DFT results

r²SCAN+rVV10 predicts that Ti-site co-substituted SrTiO<sub>3</sub> perovskite (1 Y + 1 Nb, 8-f.u. cell) (most stable configuration found, fully relaxed, P1 symmetry, pseudocubic a ≤ b ≤ c) (remark: not checked against measurements; the cell is polar, so this may be a frozen ferroelectric's response; omits the quantum motion that keeps real SrTiO3 non-polar; includes local shifts around the defects) has a polarization estimated from nominal ionic charges of 22.4 μC/cm². r²SCAN with semicore states gives an O atom (bonded to 1 In, 1 Ga and 2 Zn at 1.86 to 2.23 Å) in amorphous InGaZnO4 (defect-free, quenched sample 5) (remark: such values missed their lab check; a learned potential made the glass) a ¹⁷O quadrupole coupling constant (C_Q) of -1.91 MHz. PBEsol on r²SCAN geometries predicts that Ni diffusion by exchange with a vacancy in HfN in Fm-3m (occupying the N lattice site, associated with a missing N atom) (remark: not checked against measurements; activation energies built on it missed their lab check) has a migration energy for three-dimensional diffusion of 3.07 eV and an energy of the highest solute–vacancy exchange transition state above the lowest-energy solute–vacancy pair of 3.07 eV. HSE06-D3(BJ)//r²SCAN+rVV10 gives the etch step (*O)SiF3 + COF2(g) → *OCOF + SiF4(g) (COF2 breaking the last Si-O back bond; once the site has reacted with 2 HF) on low-cristobalite SiO<sub>2</sub>(101) carrying 4.9 single silanol (≡Si–OH) sites per nm² (lateral cell size: 1.63 nm²) (remark: r2SCAN+rVV10 missed its lab check on barriers) an activation barrier relative to the adsorbed reactants of 2.63 eV, a TS energy relative to isolated reactants of 2.31 eV, a ΔE‡_rev (adsorbed products → TS) of 2.73 eV and an overall energy barrier (largest increase from any state to a subsequent one, including desorption) of 2.63 eV. RPBE + transition-state theory with r²SCAN vibrations gives Zr-Si divacancy in ZrSi2 in Cmcm (remark: the same calculation in r2SCAN missed its lab check on diffusion in compounds; a lower path may exist) a lg D of the migrating defect in the [100] direction (a axis), D in cm² s⁻¹, 300 °C of -20.0. HSE06 predicts that Hf-site Cr (CrHf) in monoclinic HfO<sub>2</sub> in P2<sub>1</sub>/c (charge 0, spin 1, about C1 symmetry, nucleus: Hf with 7 O at 2.03 to 2.24 Å, 3.09 Å from the atom with the most spin) (remark: hardly checked against measurements for such a metal; the isotropic part lacks core polarization) has a hafnium-177 hyperfine interaction tensor eigenvalue closest to zero of 13.3 MHz, a hafnium-177 hyperfine interaction tensor eigenvalue with the middle absolute value of 13.9 MHz and a ¹⁷⁷Hf A-tensor eigenvalue of largest magnitude of 15.7 MHz. optB88-vdW//r²SCAN+rVV10 gives the reaction [C4H7O]* + Mo(cht)(CO)3 → [C4H7O]Mo(cht)(CO)2* + CO (Mo(cht)(CO)3 = tricarbonyl(cycloheptatriene)molybdenum) at a full inhibitor layer of butanal (bound by butanal → C4H7O* + ½ H2; 5.9 per nm²), less one molecule per cell, on clean Mo(110) surface (1.54 nm² periodic slab model) (remark: not checked against measurements; a spectator ligand has slipped on or left its metal; an unconfirmed saddle) an E<sub>TS</sub> relative to the separated reactants of 2.19 eV and an activation energy from the adsorbed state of 2.99 eV. optB88-vdW//rev-vdW-DF2 predicts that the reaction Ti(C2H4)Br3* → TiBr3* + C2H4* on Al-terminated γ-TiAl(110) (remark: the same calculation in rev-vdW-DF2 missed its lab check; the top lies below the separated reactants or products) has a forward activation barrier from the adsorbed reactant of 0.52 eV. r²SCAN-D4/SMD//B3LYP-D4 gives the aqueous HO<sub>2</sub>⁻ etch step that breaks the Ge-O bond of the GeO<sub>2</sub> model cluster Ge(OH)<sub>3</sub>-OGe(OH)<sub>3</sub> but not the etchant's O-O bond (with 3 extra explicit water molecules and 1 M etchant, via an associative route) (remark: this method missed its lab check; the change with temperature is unreliable) a log10(k<sub>Eyring</sub>/s⁻¹) per bond at 80 °C with 1 mol/L etchant of 7.1. PBE0-D3(BJ)/SMD//B3LYP-D4 with 12 explicit outer waters predicts that the aqueous-phase deprotonation reaction C<sub>7</sub>H<sub>7</sub>N<sub>2</sub>⁺ → C<sub>7</sub>H<sub>6</sub>N<sub>2</sub> + H⁺ (ligand, in any protonation state: benzimidazole) (remark: the method's mean absolute error on like measurements is 1.6 log units) has an acid ionization constant (pK_a) at 25 °C of 4.1. ωB97M(2)//PBE0-D3(BJ) predicts that the gas-phase reaction Sn(OMe)2 → SnH(OMe) + HCHO (remark: not checked against measurements; the saddle lies below the separated products) has an enthalpy of activation at 298 K (one step) of 148.7 kJ/mol. RPBE predicts that the Σ9 (111)/(-1-15)[1-10] asymmetric tilt grain boundary in rock-salt TiN (remark: not checked against measurements; a lower structure may exist) has a work of separation, W<sub>sep</sub> of 1.96 J/m2. r²SCAN+rVV10 gives the reaction B-C + H2 → B-H + H-C of one molecule with one B-C bond in amorphous SiBCN containing 8 atomic percent hydrogen (modeled as Si<sub>28</sub>B<sub>24</sub>N<sub>54</sub>C<sub>8</sub>H<sub>10</sub>) (at one 1.57 Å bond taken as typical, where the attacked boron bonds to 2 N and 1 C and the departing carbon to 2 B and 2 Si, making angles of 108°, 113° and 114° with the bond) (remark: the glass is a bond-switching model; other bonds change too; this glass's gap and easiest reactions may be those of defects) a zero-point correction to E<sub>TS</sub>, with the free gas and the empty glass as reference of 0.17 eV. PBEsol predicts that a single Co adatom at a densely packed step edge of Cu(100) (remark: the same calculation in r2SCAN+rVV10 missed its lab check on barriers) has a hopping activation energy on the upper side of the step, on the terrace of 0.763 eV, an E<sub>a</sub> for hopping along the step foot of 0.450 eV, an energy barrier for an adatom at the upper step edge to hop down to the lower terrace of 1.174 eV, a Schwoebel barrier for hopping over the step edge (descent saddle less terrace saddle) of 0.479 eV, a descent saddle-point energy for the exchange mechanism, relative to the upper-edge adsorption site of 0.500 eV and an Ehrlich–Schwöbel barrier via atomic exchange (saddle-point energy at the step minus that on the terrace) of -0.195 eV. a collision-limit estimate on ωB97M(2)//PBE0-D3(BJ) gives the gas-phase reaction GeMe(NMe2)3 → Ge(NMe2)3 + Me (remark: not checked against measurements) an upper limit of log10 k∞ (k∞ in s⁻¹) at 200 °C of -17.4, an upper limit of log10 k∞ (k∞ in s⁻¹) at 300 °C of -11.1 and an upper limit of log10 k∞ (k∞ in s⁻¹) at 400 °C of -6.7. r²SCAN + one-dimensional multiphonon theory with HSE06 coupling predicts that Sn on Zn's site in zinc-blende ZnS in F-43m (net spin 0 μB at charge +2 and 1 μB at charge +1) (remark: other routes probably dominate; such values missed their lab check badly, and real capture can be far faster) has a σ<sub>p</sub>(T = 300 K) for direct multiphonon capture of a hole at a defect of charge +1 of 8.5e-22 cm². dielectric-dependent range-separated hybrid r²SCAN gives free-standing monolayer phosphorene with an C adatom (remark: the same atoms are lower as another defect; such values missed their lab check) a (+1/0) charge transition level above the VBM of 0.21 eV, a (+1/0) charge transition level below the CBM of 1.94 eV, an ε(+1/0) vs. vacuum of -5.55 eV, a (0/-1) charge transition level above the VBM of 1.33 eV, a (0/-1) charge transition level below the CBM of 0.82 eV and an ε(0/-1) vs. vacuum of -4.42 eV. harmonic transition-state theory on optB88-vdW//rev-vdW-DF2 predicts that P2* → 2 P* on Ru(10-15) (remark: the same calculation in rev-vdW-DF2 missed its lab check on barriers; the saddle has no imaginary mode on a rigid slab) has a lg(k<sub>fwd</sub>/s⁻¹) at 200 °C of 12.7, a lg(k<sub>fwd</sub>/s⁻¹) at 300 °C of 12.7, a lg(k<sub>fwd</sub>/s⁻¹) at 400 °C of 12.6 and a log10 of the backward rate constant in site⁻¹ s⁻¹ at 300 °C and unit coverages of -2.6. transition-state theory on HSE06-D3(BJ)//r²SCAN+rVV10 gives the reaction O-H* + HfCpCl3 → O-Hf(C5H5)Cl2* + HCl (HfCpCl3 = trichloro(cyclopentadienyl)hafnium) on β-Si<sub>3</sub>N<sub>4</sub>(0001) with 6.0 × 10¹⁴ cm⁻² OH and 6.0 × 10¹⁴ cm⁻² NH (surface cell area 1.50 nm², p = 10 Pa) (remark: r2SCAN+rVV10 missed its lab check on sticking probabilities; the slab has a lower form) a log10(k_−1/s⁻¹) for the reverse step at 250 °C of 12.0 and a log10 of the probability of reaction per gas-surface collision at 250 °C of -3.9. DD-PBE0 on r²SCAN+rVV10 geometries gives Al-doped rutile TiO<sub>2</sub> with 1 Al replacing Ti and 1 interstitial H per 8 formula units ((110) film, biaxial strain ε = 0%, minimum-energy configuration among those sampled, P1) (remark: not checked against measurements) a calculated energy band gap of 3.49 eV. RPBE on rescaled rev-vdW-DF2 geometries gives Si-terminated IrSi(011) with one Ir atom 0.6 Å below the surface replaced by Mo (shortest axis b, longest axis c) (remark: the same calculation in rev-vdW-DF2 missed its lab check on pure metals) a Mo_Ir defect formation energy with chemical potentials from solid Mo and solid Ir of 1.65 eV and a solute segregation energy (zero at the corresponding site 3.5 Å deep, negative where this site is more stable) of 0.33 eV. LC-ωPBE-D3(BJ)/SMD//B3LYP-D4 predicts that neutral aqueous hydrolysis of Ga(OH)<sub>2</sub>(H<sub>2</sub>O)–AsH<sub>2</sub> (a cluster mimicking GaAs) at the Ga–As bond (model with 3 extra explicit waters, bond hydrolysis in pure water) (remark: this method missed its lab check; includes the metal's uptake of water; the metal may hold too few waters) has a Gibbs energy change ΔG for forming the prereaction complex from the separated reactants at 25 °C of 0.3 kJ/mol, a ΔG(TS1) vs. separated reactants (H transfer, 25 °C) of 61.0 kJ/mol, a Gibbs free energy of the intermediate (bond intact, no new ligand other than water on the metal) relative to the separated reactants at 25 °C of 13.8 kJ/mol and a Gibbs energy ΔG of the post-reactive complex relative to the reactants at infinite separation (25 °C) of -3.3 kJ/mol. r²SCAN+rVV10 gives a surface Zr atom (bonded to 6 O, and to S of the adsorbate; 1.2 Å below the adsorbate-free surface's top heavy atom) beside reacted BuSH (split into C4H9S (on Zr) and H (on O)) on hydroxylated m-ZrO<sub>2</sub>(-111) at a bridging OH coverage of 4.5 nm⁻² (areal coverage of 0.75 per square nanometer) (remark: other products may be lower) a length of the shortest zirconium–oxygen bond of 2.09 Å, a length of the longest zirconium–oxygen bond of 2.27 Å and an interatomic distance of the Zr-S bond (substrate to adsorbate) of 2.67 Å. B3LYP-D4/C-PCM predicts that the first transition state in the aqueous cleavage of the Ge-N bond of Ge(OH)3-NH2 (a cluster model of the oxidised surface of a nitride of Ge) by acid hydrolysis with H3O⁺ (3 further explicit waters, etchant at 1 mol/L, associative path; at this point: Ge-O forms) has a Ge(central)–N(leaving) bond length of 1.944 Å, an imaginary-mode frequency ν<sub>i</sub> (magnitude) of 91 cm⁻¹, a forming Ge–O bond distance of 2.908 Å and an attack angle relative to the bond to the leaving group of 166 deg. DD-PBE0 predicts that self-trapped holes (a peroxide at charge +2) in amorphous In-Ga-Zn oxide (In:Ga:Zn = 1:1:2) (on atoms within a few Å of an O site at the top of the valence band, originally bonded to Ga at 1.82 Å, Zn at 1.90 Å, Zn at 2.03 Å, Zn at 2.22 Å) (remark: a learned potential made the glass; not checked against measurements, and a related check on crystals missed; one site in one model) has a (+2/0) charge transition level below the CBM of 2.23 eV and a (+2/0) charge transition level above the VBM of 1.23 eV. scalar-relativistic LDA gives an isolated pair of neutral K and Pb atoms (lowest electronic state found, relative to the separate atoms) (remark: not checked against measurements) a potential energy of interaction with the atoms 0.3 Å apart of 8935.4 eV, a potential energy of interaction with the atoms 0.35 Å apart of 6021.9 eV, a potential energy of interaction with the atoms 0.4 Å apart of 4168.8 eV, a potential energy of interaction with the atoms 0.45 Å apart of 2960.5 eV, a potential energy of interaction with the atoms 0.5 Å apart of 2163.1 eV and a potential energy of interaction with the atoms 0.6 Å apart of 1234.6 eV. PBE0-D3(BJ) predicts that the gas-phase reaction HfCl4(PMe3) → HfCl4 + PMe3 has a Hf-P bond distance to the departing ligand in the reactant complex of 2.771 Å, a sum of Wiberg-Mayer bond orders to the leaving ligand of 0.43, a relaxed bond force constant k<sub>relaxed</sub> for the bond that dissociates of 86 N/m, a Σq_Bader over the atoms of the leaving ligand, reactant state of 0.15 e and a ΔE<sub>elec</sub> for dissociation into unrelaxed fragments of 152 kJ/mol. PBE0-D3(BJ)//ωB97X-D3(BJ) gives electron-impact dissociative attachment of TaHF<sub>4</sub> gas forming TaF<sub>4</sub> and H⁻ (remark: not checked against measurements) a thermochemical threshold E<sub>th</sub>(0 K) of 2.23 eV. ωB97M-V//PBE0-D3(BJ) predicts that the gas-phase reaction WCl5 + H2O → WCl4(OH) + HCl (remark: not checked against measurements; spin-orbit coupling is treated only roughly) has a ΔH<sub>rxn</sub> at 298 K of -15.6 kJ/mol, a reaction Gibbs free energy at 298 K and 1 bar of -18 kJ/mol, a reaction Gibbs free energy at 500 K and 1 bar of -21 kJ/mol and a reaction Gibbs free energy at 700 K and 1 bar of -24 kJ/mol. r²SCAN+rVV10 gives a Pbcn-phase HfO<sub>2</sub> supercell with substitutional doping of 3.12 La per 100 cations and 1.56 F per 100 anions (unstressed, disorder represented by a single Hf<sub>31</sub>LaO<sub>63</sub>F quasirandom cell) an ECN(F) of 2.6 and an average bond length l<sub>av</sub> of F of 2.221 Å. r²SCAN+rVV10//rev-vdW-DF2 gives Si<sub>2</sub>H<sub>6</sub>* dissociation to 2 SiH<sub>3</sub>* on Ir(111) pre-covered with 7.8 Si atoms/nm² (periodic surface cell of 1.03 square nanometres) (remark: the same calculation in rev-vdW-DF2 missed its lab check on clean surfaces' barriers) a forward activation barrier from the adsorbed reactant of 0.58 eV, an activation energy of the reverse reaction from the separately adsorbed products of 2.18 eV and an E<sub>TS</sub> relative to the gas-phase reactant of 0.21 eV. DD-PBE0 on HSE06 geometries gives the N interstitial (N<sub>i</sub>) in HfO<sub>4</sub>Zr in Pc (polar orthorhombic phase, Hf and Zr in alternate (001) planes, charge 0, spin 1/2, about C1 symmetry, nucleus: O with 2 Hf at 2.06 to 2.16 Å and 1 Zr at 2.11 Å, 2.59 Å from the atom with the most spin) a ¹⁷O isotropic hyperfine coupling constant of -15.0 MHz, a ¹⁷O anisotropic HFCC A<sub>aniso</sub> (A∥ = A<sub>iso</sub> + 2A_aniso) of -4.96 MHz, an eQV_zz/h at the ¹⁷O nucleus of 1.79 MHz and a N↑ − N↓ in the atom's Voronoi cell of 0.029 electrons.